DFT results

rutile SnO2 (P42/mnm), W on Sn's site, charge +1, spin 1/2, about D2h symmetry, nucleus: Sn with 6 O at 2.06 to 2.11 Å, 3.73 Å from the atom with the most spin, mean of 4 alike by HSE (remark: sensitive to the k-mesh; the isotropic part lacks core polarization) → principal ¹¹⁹Sn hyperfine value (smallest in size) -198 MHz, principal ¹¹⁹Sn hyperfine value (middle in size) -198 MHz, principal ¹¹⁹Sn hyperfine value (largest in size) -214 MHz